First-principles data

Crystal, Space group, Case, Functional, Remark, Result
Zr2Ag2AlGa, P-6m2, -, r²SCAN, -, density 7.434 g/cm3; average nearest-neighbour interatomic distance 2.745 angstrom; average distance from Al to its 3 nearest neighbors 2.599 angstrom; average distance from Ga to its 3 nearest neighbors 2.599 angstrom
magnesium germanium nitride (MgGeN2), R3m, +1% [0001] uniaxial strain, r2SCAN50, -, average volume per atom 11.5 Å^3/atom
Cd2HgS2Te, I-4m2, -, DFT-LDA, -, elastic stiffness c44 20.82 GPa; Poisson's ratio (Voigt–Reuss–Hill average) 0.374; isotropic aggregate V_P 3.523 km s⁻¹; isotropic aggregate V_S 1.582 km s⁻¹; θ_D from the mean sound velocity 176.3 K
WP2, C2/m, +3% biaxial strain in the (100) plane, HSE, -, mean density of states in a window of roughly ±0.2 eV centred on E_F 0.154 states/eV per atom; energy relative to the unstrained structure 32.21 meV per atom; mean biaxial stress (tension positive) 11.42 GPa
CsPbBiCl6, P312, -, r²SCAN, -, formation energy -1.51 eV per atom
ordered AlAs0.6Sb0.4, Imm2, -, PET-MAD-S 1.6 (machine-learned potential), -, average volume per atom 25.4 Å^3/atom
Ba5Sb2OS, P4/mmm, -, MACE-MPA-0 (machine-learned potential), -, bulk modulus 32 GPa
HfPb3O8, Immm, -, HSE, -, average volume per atom 13.5 Å^3/atom
Li2BaCaAs2, P-3m1, -, GGA-PBEsol, without LO-TO splitting, highest phonon wavenumber at q = 0 (without LO–TO splitting) 395 cm^-1
lanthanum indium oxide (LaInO3), Imma, -, GGA-PBEsol, -, θ_D from the mean sound velocity 362.2 K
HgZn3S2Se2, Pm, -, GGA-PBEsol, -, bulk modulus 66 GPa
Zn2TiSnO6, R3, -, PBE0+SOC, -, frequency of the lowest Γ-point optical mode (negative values denote imaginary frequencies) 99.78 cm^-1
ZrIrIn5, P4/mmm, -, PET-MAD-S 1.6 (machine-learned potential), without LO-TO splitting, highest phonon wavenumber at q = 0 (without LO–TO splitting) 182 cm^-1
SrGeAs2O8, C2/m, -, HSE, -, computed min. direct gap 5.152 eV; reciprocal of the direction-averaged inverse hole effective mass 1.898 m_e; Voigt–Reuss–Hill shear modulus 49.35 GPa; isotropic Young's modulus in the Voigt–Reuss–Hill (VRH) scheme 120.1 GPa; Poisson's ratio (Voigt–Reuss–Hill average) 0.217; isotropic aggregate V_P 5.477 km s⁻¹
HfTa2W3, P-3m1, -, SCAN+rVV10, -, computed electronic band gap 0.00 eV
In4GaP2As3, R3m, -, r²SCAN, -, density 5.161 g/cm3; average nearest-neighbour interatomic distance 2.540 angstrom; lattice constant a 4.200 angstrom; unit cell dimension c 51.54 angstrom; mean bond length between the Ga site and its 4 nearest neighbours 2.516 angstrom
W2Re2S7Se, P3m1, -, DFT-LDA, -, computed electronic band gap 0.00 eV
Sc3GaN, Pm-3m, -, HSE, -, computed electronic band gap 0.00 eV
TlCdRhBr6, P312, -, PET-MAD-S 1.6 (machine-learned potential), -, Voigt–Reuss–Hill shear modulus 6.49 GPa; isotropic Young's modulus in the Voigt–Reuss–Hill (VRH) scheme 17.36 GPa; elastic stiffness c11 36.32 GPa; elastic stiffness c12 19.64 GPa; elastic stiffness c13 12.59 GPa; elastic stiffness c33 16.78 GPa
SbGa3N2As2, P3m1, -, r²SCAN, without LO-TO splitting, highest phonon wavenumber at q = 0 (without LO–TO splitting) 670 cm^-1
Mg2CdHgSe4, I-4, -, SevenNet-0 (machine-learned potential), -, frequency of the lowest Γ-point optical mode (negative values denote imaginary frequencies) 39.17 cm^-1
Zn2Ge2P3Sb, C2, -, r²SCAN, -, mean bond length between the Zn site and its 4 nearest neighbours 2.431 angstrom
MgZnHfTiN4, P2/m, -, GGA-PBEsol, -, average volume per atom 10.4 Å^3/atom
Ti5Cu3, P4/mmm, -, WC, -, mean density of states in a window of roughly ±0.2 eV centred on E_F 0.839 states/eV per atom